First-principles data

formula, system, theory, remark, "lg of the substrate-to-substrate uptake rate ratio, Cu(111) divided by SiO2, T = 150 °C", "lg of the substrate-to-substrate uptake rate ratio, Cu(111) divided by SiO2, T = 250 °C", "lg of the substrate-to-substrate uptake rate ratio, Cu(111) divided by SiO2, T = 350 °C"
bare Cu(111) as against amorphous SiO2 with 4.1 × 10¹⁴ OH/cm², "initial uptake of tetrakis(dimethylamido)hafnium after the inhibitor butylphosphonic acid (100 Pa; a layer with a one-molecule gap in each cell wherever it stays), gas-phase precursor at a pressure of 10 Pa", transition-state theory on optB88-vdW//r2SCAN+rVV10 (no better than guessing on published processes), "r2SCAN+rVV10 missed its lab check on sticking probabilities; first steps on ideal surfaces, not a film's selectivity; one patch of a glass that a learned potential made; the slab has a lower form; this approach missed its lab check on selectivity; uptake on Cu(111) may be too low; uptake on SiO2 may be too high", -17.7, -16.1, -15.0